hexagonal ZrCuIn (P-62m) | r²SCAN | mean Bader atomic volume of zirconium 16.1 Å^3 | mean Bader atomic volume of copper 17.9 Å^3 | mean Bader atomic volume of indium 21.2 Å^3